Task: estimate the DFT (r2SCAN) result for monoclinic Au5BiO5 (C2/m).
Answer: density 12.24 g/cm³, mean distance to the nearest neighbour 2.177 Å, lattice constant a 10.54 Å, lattice constant b 4.400 Å, lattice constant c 7.495 Å and β of the conventional cell 96.19 °

Task: estimate the DFT (r2SCAN) result for trigonal ZrHfGaC (P3m1).
Answer: density 8.788 g/cm³, mean distance to the nearest neighbour 2.445 Å, lattice constant a 3.306 Å, lattice constant c 28.06 Å and mean distance from the Hf site to its 3 nearest neighbours 2.264 Å

Task: estimate the r²SCAN+D3(BJ) result for orthorhombic W3TaS6Te2 (Imm2).
Answer: density 8.075 g/cm³, mean distance to the nearest neighbour 2.464 Å, lattice constant a 3.276 Å, lattice constant b 26.10 Å, lattice constant c 5.676 Å and mean distance from the Ta site to its 6 nearest neighbours 2.451 Å

Task: estimate the rVV10 result for FeMoSe4Cl (P4/nmm).
Answer: density 4.260 g/cm³, mean distance to the nearest neighbour 2.315 Å, lattice constant a 8.438 Å, lattice constant c 5.509 Å and mean distance from the Se site to its 2 nearest neighbours 2.403 Å

Q: What does DFT-PBEsol give for orthorhombic FeMg5Cd (Ama2) (remark: not the ground state)?
A: The density is 3.448 g/cm³, the mean distance to the nearest neighbour is 2.727 Å, the lattice constant a is 9.033 Å, the lattice constant b is 7.415 Å, the lattice constant c is 8.334 Å and the mean distance from the Mg site to its first shell of neighbours is 2.973 Å.

Task: estimate the DFT (r2SCAN) result for tetragonal Ti2Nb2WRu3 (P4mm).
Answer: density 10.32 g/cm³, mean distance to the nearest neighbour 2.698 Å, lattice constant a 3.136 Å, lattice constant c 12.57 Å and mean distance from the Nb site to its first shell of neighbours 2.849 Å

Q: What does r²SCAN+D3(BJ) give for tetragonal S (P4_2/mnm) (remark: doubtful: the k-mesh, or the interpolation on it, may be too coarse)?
A: The density is 2.314 g/cm³, the mean distance to the nearest neighbour is 1.877 Å, the lattice constant a is 5.602 Å, the lattice constant c is 2.933 Å and the mean distance from the S site to its first shell of neighbours is 1.877 Å.
Measurements on S (S8 molecular solid, Fddd) find a density of 2.07 g/cm³ (298 K).

Task: estimate the DFT-PBEsol result for Ti3Cu (Pm-3m) (+0.5% biaxial strain in the (110) plane).
Answer: density 5.710 g/cm³, mean distance to the nearest neighbour 2.749 Å, shortest distance from Ti to its first shell of neighbours 2.749 Å and longest distance from Ti to its first shell of neighbours 2.784 Å

Q: What does DFT (r2SCAN) give for cubic VPt7 (Fm-3m)?
A: The density is 19.39 g/cm³, the mean distance to the nearest neighbour is 2.778 Å, the lattice constant a is 7.857 Å and the mean distance from the V site to its 12 nearest neighbours is 2.778 Å.

Task: estimate the DFT (r2SCAN) result for tetragonal Hf5WZn2 (I4/mmm).
Answer: density 13.09 g/cm³, mean distance to the nearest neighbour 2.894 Å, lattice constant a 4.670 Å, lattice constant c 14.04 Å and mean distance from the Hf site to its 14 nearest neighbours 3.118 Å

Task: estimate the DFT-PBEsol result for tetragonal AgNi6Au (P4/mmm).
Answer: density 11.38 g/cm³, mean distance to the nearest neighbour 2.565 Å, lattice constant a 3.635 Å, lattice constant c 7.252 Å and mean distance from the Ag site to its 12 nearest neighbours 2.566 Å

Task: estimate the DFT (r2SCAN) result for triclinic Y2Ag2MgGa2 (P1) (Cm order).
Answer: density 6.324 g/cm³ and mean distance to the nearest neighbour 2.806 Å

Q: What does DFT (r2SCAN) give for rhombohedral TaRuNiSi3 (R3m)?
A: The density is 7.807 g/cm³, the mean distance to the nearest neighbour is 2.417 Å, the lattice constant a is 3.934 Å, the lattice constant c is 20.23 Å and the mean distance from the Ta site to its 10 nearest neighbours is 2.678 Å.

Task: estimate the DFT (r2SCAN) result for rhombohedral Hg4SrAs2 (R-3m).
Answer: density 9.664 g/cm³, mean distance to the nearest neighbour 2.928 Å, lattice constant a 5.026 Å, lattice constant c 24.50 Å and mean distance from the Hg site to its first shell of neighbours 3.194 Å

Q: What does DFT-PBEsol give for orthorhombic NaAgIn2Se4 (Aem2)?
A: The density is 4.851 g/cm³, the mean distance to the nearest neighbour is 2.587 Å, the lattice constant a is 8.873 Å, the lattice constant b is 8.613 Å and the lattice constant c is 12.12 Å.

Task: estimate the hybrid DFT (HSE06) result for tetragonal Y2CrAlO6 (P4/mmm) (remark: not the ground state).
Answer: density 5.636 g/cm³, mean distance to the nearest neighbour 2.001 Å, lattice constant a 5.268 Å, lattice constant c 3.746 Å and mean distance from the Y site to its 12 nearest neighbours 2.639 Å